pristine rutile TiO2(110), ligand transfer O* + MoF6 → O-MoF5* + F*, which hands F to a top Ti atom (originally bonded to 5 O), 1.15 nm² surface cell by r²SCAN+rVV10 (remark: sensitive to the slab's thickness) => Bader atomic charge of the reacting titanium atom in the transition-state structure 2.36 e, Bader atomic charge of the reacting oxygen atom in the transition-state structure -1.09 e, Bader atomic charge of the reacting molybdenum atom in the transition-state structure 3.21 e, Bader atomic charge of the reacting fluorine atom in the transition-state structure -0.65 e
monolayer MoS2 containing F_S substitutional defects at 8.6 nm⁻², recoil ejection of MoF from the surface, MoF (bridging ligands included) given a 10.65 eV kick normal to and out of the surface, 3 Mo-S, 2 Mo-F and 2 F-Mo bonds to the surface, Mo lying 1.90 Å below the top atom, 1.40 nm² lateral cell, 0 K, one MD run by r²SCAN molecular dynamics => potential energy gain after 140.5 fs 7.47 eV, potential energy gain after 172.87 fs 7.84 eV, potential energy gain after 215.37 fs 7.63 eV, potential energy gain after 260.43 fs 7.91 eV
the reaction Ru(CH3C(CH)CHC(CH2)CH3)* → Ru* + CH3C(CH)CHC(CH2)CH3* on Ru(10-15) precovered with 13.3 O per nm², 1.35 nm² cell by RPBE//rev-vdW-DF2 (remark: the layer rearranges into a higher form than its reference, and a lower one may exist; the search may have missed a lower arrangement of the layer; the clean surface was searched harder than the layer; it binds differently on the clean surface) => difference in gas-referenced transition-state energy between the covered and clean surfaces (covered − clean) 6.92 eV
amorphous Ga-Zn-O with Ga:Zn = 5:1, Zn atom (bonded to 3 O; 3.00 Å from the defect) at interstitial H (charge +1; as a hydroxyl; nearest metals Ga at 2.4 Å, Ga at 2.4 Å, Ga at 2.4 Å, Ga at 2.5 Å and Ga at 2.9 Å) by HSE06 on r²SCAN geometries (remark: such values missed their lab check; a learned potential made the glass) => ⁶⁷Zn quadrupole coupling constant (C_Q) 45.2 MHz
Si2N2O (space group Cmc21, #36), Sc_Si center, ground-state configuration in each charge state by r²SCAN (remark: not checked against measurements) => (0/-) defect level above the top of the valence band 0.33 eV, linear pressure coefficient of ε(0/-1) − E_VBM 15 meV/GPa, pressure derivative of the (0/-1) level depth below the conduction-band minimum 51 meV/GPa
α-quartz SiO2(10-10) with 7.6 vicinal silanols per nm², after adsorbing 4.6 HCl per nm², 1.31 nm² cell by r²SCAN+rVV10 => q_H from Bader charge analysis, averaged over added H with 1 Cl in the first coordination shell 0.41 e, ⟨d(H–Cl)⟩ for added H bonded to 1 Cl 1.326 Å
wurtzite AlN (space group P63mc), Tc on Al's site, charge -2, spin 2, about Cs symmetry, nucleus: Al with 4 N at 1.87 to 1.90 Å, 5.09 Å from the atom with the most spin, mean of 2 alike by DD-PBE0 on HSE06 geometries => spin density integrated over the atom's Voronoi cell 0.006 electrons
amorphous oxide with a metal composition of In:Ga:Zn = 2:1:2, O atom (bonded to 1 In, 1 Ga and 1 Zn at 1.88 to 2.03 Å), pristine structure from quench run 6 by HSE06 on r²SCAN geometries (remark: such values missed their lab check; a learned potential made the glass) => ¹⁷O C_Q 6.49 MHz
amorphous In-Zn-O with In:Zn = 5:1, O atom (bonded to 4 In at 2.09 to 2.51 Å), pristine structure from quench run 6 by HSE06 on r²SCAN geometries (remark: such values missed their lab check; a learned potential made the glass) => ¹⁷O C_Q -3.26 MHz
reaction NiCp(NO)* → Ni(NO)* + (Cp)* on Ni-terminated δ-Ni2Si(100) (axes b < a < c) by rev-vdW-DF2 (remark: this method missed its lab check; an adsorbate's ring lies on the surface, and has nearly left its metal) => energy barrier for the surface reaction from the adsorbed initial state 1.08 eV
Fd-3m germanium host with beryllium impurities at 3.12% occupancy of the Ge site (1.4×10²¹ cm⁻³), ordered neutral dopants, r2SCAN lattice parameters of the pristine host, site symmetry -43m by r²SCAN (remark: not checked against measurements) => average bond length around Be 2.272 Å, distance of Be from the ideal lattice position 0.00 Å, mean nearest-neighbour distance at the substitution site in the pristine host 2.458 Å
amorphous oxide with a metal composition of In:Ga:Zn = 1:2:1, Ga atom (bonded to 4 O; 2.72 Å from the defect) at interstitial H (charge -1; as H on metal; nearest metals Ga at 1.6 Å, Ga at 2.7 Å, Ga at 2.9 Å, Zn at 3.2 Å and Zn at 3.4 Å) by HSE06 on r²SCAN geometries (remark: such values missed their lab check; a learned potential made the glass; usually not the lowest form at this charge) => ⁷¹Ga QCC (C_Q) -16.8 MHz
W (space group Im-3m, #229), ordered alloy with Ag substituting for 1 of 16 W atoms, W15Ag (Pm-3m), neutral cell, [100] uniaxial tension with lateral and shear stresses relaxed by r²SCAN => interatomic distance for the most elongated W–W neighbor pair under 0% tensile strain 3.206 Å, interatomic distance for the most elongated W–W neighbor pair under 1% tensile strain 3.242 Å, interatomic distance for the most elongated W–W neighbor pair under 2.5% tensile strain 3.297 Å, interatomic distance for the most elongated W–W neighbor pair under 5% tensile strain 3.391 Å, interatomic distance for the most elongated W–W neighbor pair under 7.5% tensile strain 3.486 Å, interatomic distance for the most elongated W–W neighbor pair under 10% tensile strain 3.583 Å
bare MgO(100), etch step CCl4(g) → CCl3 (on 2 Mg) + Cl (on 2 Mg), where the CCl3 is held only through its Cl, with no bond from its C to the surface (CCl4 breaking its C-Cl bond), 1.41 nm² cell by r²SCAN+rVV10 (remark: the saddle may be that of another motion) => change in surface-normal dipole per cell at the TS vs. the pre-reaction surface (outward positive) -0.22 e Å
F diffusing outward at the Mo(100) surface, 1.3 F/nm², subsurface (≤ 2.15 Å deep) → surface, most stable site of each by BEEF-vdW on rescaled rev-vdW-DF2 geometries (remark: not checked against measurements) => overall barrier height excluding zero-point energy 0.24 eV
amorphous oxide with a metal composition of In:Ga:Zn = 1:1:2, Zn atom (bonded to 4 O; to 5 O without the defect; 2.70 Å from the defect) at an O vacancy holding one H (charge +1; as H on metal; the missing O was bonded to 2 In and 2 Zn; nearest metals Zn at 1.7 Å, In at 2.2 Å, In at 2.5 Å, Zn at 2.7 Å and Ga at 3.2 Å) by r²SCAN (remark: not checked against measurements; a learned potential made the glass; without the cell's charged background, about 0.2 eV higher per unit of positive charge; with the core hole its sign may differ) => initial-state ΔBE(Zn 1s) vs. the Zn mean in the defect-free film 0.68 eV, Zn 1s binding energy shift in the initial-state approximation, relative to the same atom without the defect 0.27 eV